rhombohedral Bi2FeCrO6 (bismuth iron chromium oxide) [R3]
functional: r2SCAN+U
net magnetization: 0.20 μB/atom

rhombohedral Si7P3H13 [R3]
functional: r2SCAN
net magnetization: 0.00 μB/atom

rhombohedral Hf3N4 (hafnium nitride) [R-3m]
functional: PBE
net magnetization: 0.00 μB/atom

tetragonal NdIr2Ge2 (neodymium iridium germanide) [I4/mmm]
functional: r2SCAN
remark: 4f moments left out
net magnetization: 0.00 μB/atom

ThFeB [I41md]
functional: r2SCAN
net magnetization: 0.00 μB/atom

monoclinic SrC2O2N2 [C2]
functional: r2SCAN+rVV10
net magnetization: 0.00 μB/atom

orthorhombic NbC10F5 [Cmmm]
functional: r2SCAN+rVV10
net magnetization: 0.00 μB/atom

tetragonal NbAs (niobium arsenide) [I4_1md]
functional: PBE
net magnetization: 0.00 μB/atom

rhombohedral NaSrFe2O6 (sodium strontium iron oxide) [R3]
functional: r2SCAN
remark: the magnetic order is undecided
net magnetization: 0.10 μB/atom

Cr3V2O10 [P42/mnm]
functional: r2SCAN+U
net magnetization: 0.53 μB/atom

orthorhombic Li2Cu2HfSe4 (lithium copper hafnium selenide) [P222]
functional: PBE
net magnetization: 0.00 μB/atom

tetragonal LaIr2Si2 (lanthanum iridium silicide) [I4/mmm]
functional: r2SCAN
net magnetization: 0.00 μB/atom

AlB2-type USi2
functional: r2SCAN
net magnetization: 0.00 μB/atom

orthorhombic KAsO3 [Pbcm]
functional: r2SCAN
net magnetization: 0.00 μB/atom

orthorhombic ScV2H7 (scandium vanadium hydride) [Cmcm]
functional: r2SCAN
net magnetization: 0.00 μB/atom

orthorhombic Cs2Pd3Se4 (cesium palladium selenide) [Fmmm]
functional: r2SCAN
net magnetization: 0.00 μB/atom